Computed values

surface-bound Mo(c-C(CH2)CHCHCHCHCH) on Mo (110) by optB88-vdW//rev-vdW-DF2 (remark: the same calculation in rev-vdW-DF2 missed its lab check) → formation energy w.r.t. Mo(s) + CH4(g) + H2(g) 5.54 eV
amorphous In-Ga-Zn-O (In:Ga:Zn = 5:1:3), In atom (bonded to 5 O and 1 H; to 5 O without the defect; 2.29 Å from the defect) at interstitial H (charge -1; as H on metal; nearest metals In at 1.8 Å, In at 2.3 Å, In at 2.4 Å, Zn at 2.7 Å and In at 3.4 Å) by LAK on r2SCAN geometries (remark: such values missed their lab check, which had only other elements; a learned potential made the glass; usually not the lowest form at this charge; includes a lasting rearrangement of the glass) → QCC C_Q for In-115 219 MHz
InGaZnO4 (amorphous, low density, 5.24 g/cm³), O atom (bonded to 1 In, 1 Ga and 1 Zn; 3.60 Å from the defect) at an O vacancy (charge +2; the missing O was bonded to 1 In and 2 Zn; nearest metals Zn at 2.2 Å, In at 2.4 Å, Zn at 3.0 Å, Ga at 3.1 Å and Ga at 3.2 Å) by r2SCAN (remark: not checked against measurements; a learned potential made the glass; without the cell's charged background, about 0.2 eV higher per unit of positive charge; with the core hole its sign may differ) → initial-state O 1s core-level binding energy shift relative to the O average in the defect-free film 0.04 eV, initial-state O 1s core-level binding energy shift relative to the same atom in the defect-free structure 0.17 eV
4H-SiC, C-site F, 4H polytype, C(h) site, q = +3, no phonon-carrier scattering, defect concentration 1×10²⁰ cm⁻³, T = 300 K, RTA by HSE06 (partly with r2SCAN force constants) + T-matrix and Boltzmann transport (remark: the same calculation in r2SCAN missed its lab check on dopants that give free carriers; the defect's scattering is probably a little low; rough, as a distortion around the defect is nearly unstable) → phonon frequency at 50% cumulative lattice thermal conductivity 2.6 THz, phonon MFP at 50% thermal conductivity accumulation 900 nm